DFT results

r2SCAN predicts that RbLaYPt6 (P-3m1) has a density of 13.75 g/cm³, an energy above competing phases of 70 meV/atom, a cohesive energy of 5.61 eV/atom and a states at Fermi level of 0.56 per eV per atom. r2SCAN predicts that La2 Pa1 S10 Th6 (C2/m, #12) has a density of 7.87 g/cm³, an energy above competing phases of 45 meV/atom, a cohesive energy of 6.28 eV/atom and a states at Fermi level of 0.62 per eV per atom. r2SCAN predicts that C3 Ta2 W2 (I4/mmm, #139) has a density of 15.41 g/cm³, an energy above competing phases of 108 meV/atom, a cohesive energy of 8.15 eV/atom and a states at Fermi level of 0.32 per eV per atom. r2SCAN gives Ba2 O6 Rb1 Re1 (P2_1/c, #14) a density of 6.41 g/cm³ and a cohesive energy of 5.40 eV/atom. r2SCAN gives SrZnGaO (P4/nmm) a density of 5.58 g/cm³, an energy above competing phases of 127 meV/atom, a cohesive energy of 3.62 eV/atom and a states at Fermi level of 0.13 per eV per atom. r2SCAN gives Ca4Ru6O19 (I23) a density of 4.76 g/cm³, an energy above competing phases of 60 meV/atom and a cohesive energy of 5.17 eV/atom. r2SCAN+rVV10 gives Ba1 Hf6 N8 (P2/c, #13) a density of 10.39 g/cm³, an energy above competing phases of -3 meV/atom, a cohesive energy of 7.27 eV/atom and a states at Fermi level of 0.14 per eV per atom. r2SCAN+U predicts that PbCu2O4 (I41/a) has a density of 8.67 g/cm³ and an energy above competing phases of 10 meV/atom. In the lab, MgSe (phase not stated) shows a cohesive energy of 662 kJ/mol (heats of formation). In the lab, MgSe (rock salt, Fm-3m) shows a density of 4.2 g/cm³. r2SCAN+rVV10 gives MgSe (P2/m) a density of 3.78 g/cm³, an energy above competing phases of 109 meV/atom and a cohesive energy of 3.62 eV/atom. r2SCAN+U predicts that Cr1 Mo7 O48 Ta16 (P-1, #2) has a density of 8.16 g/cm³ and an energy above competing phases of 143 meV/atom. r2SCAN+U gives CrTi16V7O40 (P1) a density of 4.41 g/cm³ and an energy above competing phases of 12 meV/atom. r2SCAN+rVV10 predicts that As12 Sn10 Sr7 (P-1, #2) has a density of 5.52 g/cm³, an energy above competing phases of 19 meV/atom and a cohesive energy of 3.67 eV/atom. r2SCAN gives half-Heusler LiInSn (F-43m, #216) a density of 5.27 g/cm³, a cohesive energy of 2.67 eV/atom and a states at Fermi level of 0.041 per eV per atom. r2SCAN predicts that Na1 Ni4 O15 Sr6 (R32, #155) has a density of 5.23 g/cm³, an energy above competing phases of 8 meV/atom, a cohesive energy of 4.85 eV/atom and a states at Fermi level of 0.40 per eV per atom. r2SCAN+rVV10 predicts that Cu1 Se2 Ta1 (Pnnm, #58) has a density of 9.10 g/cm³, an energy above competing phases of 84 meV/atom and a cohesive energy of 5.05 eV/atom. r2SCAN gives C2 Sb2 Ta1 Ti2 (R-3m, #166) a density of 7.62 g/cm³, a cohesive energy of 6.07 eV/atom and a states at Fermi level of 0.491 per eV per atom.